When Sc6PtGa5 in Cmmm, orthorhombic is calculated with r2SCAN, the ε_1 at 633 nm is -0.05 and the imaginary dielectric function ε_2(633 nm) is 21.
We ran r2SCAN on ordered Ba0.5Ca0.5LaIn2 in R-3m, rhombohedral and found that its ε_1 at 633 nm is -10 and its imaginary dielectric function ε_2(633 nm) is 24.
We ran r2SCAN+rVV10 on La6Sb3AsP2 in C2/m, monoclinic and found that its ε_1 at 633 nm is 7.3 and its imaginary dielectric function ε_2(633 nm) is 8.1.
When CePtAl5 in P4/mmm, tetragonal is calculated with r2SCAN, the ε_1 at 633 nm is -0.80 and the imaginary dielectric function ε_2(633 nm) is 22.
We ran r2SCAN on Cr2RuC in R3m, rhombohedral and found that its ε_1 at 633 nm is -5.4 and its imaginary dielectric function ε_2(633 nm) is 47.
When Ca3LaZn8 in R3m, rhombohedral is calculated with r2SCAN, the ε_1 at 633 nm is -17 and the imaginary dielectric function ε_2(633 nm) is 13.
We ran r2SCAN on La3Pt4Al2 in C2/m, monoclinic and found that its ε_1 at 633 nm is -5.0 and its imaginary dielectric function ε_2(633 nm) is 15.
When Ca5YAu6 in Immm, orthorhombic is calculated with r2SCAN, the ε_1 at 633 nm is -5.8 and the imaginary dielectric function ε_2(633 nm) is 3.5.
We ran r2SCAN on LaPdAl11 in C2/m and found that its ε_1 at 633 nm is -27 and its imaginary dielectric function ε_2(633 nm) is 29.
We ran r2SCAN on TaFeNiIr in Pmmm, orthorhombic and found that its ε_1 at 633 nm is 21 and its imaginary dielectric function ε_2(633 nm) is 39.
When Ca2Pt2Cu in C2/c, monoclinic is calculated with r2SCAN, the ε_1 at 633 nm is 0.60 and the imaginary dielectric function ε_2(633 nm) is 14.
When ordered SrPd2Sn1.5Ge0.5 in P-4m2, tetragonal is calculated with r2SCAN, the ε_1 at 633 nm is -11 and the imaginary dielectric function ε_2(633 nm) is 8.5.
We ran r2SCAN on TaNb2Au in P4mm, tetragonal and found that its ε_1 at 633 nm is -4.9 and its imaginary dielectric function ε_2(633 nm) is 22.
When Sr2Pt4As2P in I-4m2, tetragonal is calculated with r2SCAN, the ε_1 at 633 nm is 0.53 and the imaginary dielectric function ε_2(633 nm) is 16.
When Y2Pt4AgAl3 in P-4m2, tetragonal is calculated with r2SCAN, the ε_1 at 633 nm is -7.1 and the imaginary dielectric function ε_2(633 nm) is 13.
When HfNb3C4 in Pm-3m, cubic is calculated with r2SCAN, the ε_1 at 633 nm is -0.68 and the imaginary dielectric function ε_2(633 nm) is 9.7.